DFT results

We ran PBEsol on Sr4CrFeO6 in C2/m (remark: not the ground state) and found that its cell volume per atom is 14.3 A^3/atom. We ran HSE06 on a Te dopant on a Pb site in tetragonal PTO in No. 99 (1 out of 8) and found that its theoretical max. energy gap near EF is 2.432 eV, its theoretical HOMO-LUMO energy gap ΔEHL is 0.271 eV, its total spin magnetic moment of the cell is 2 μB and its maximum local spin moment is 0.288 μB.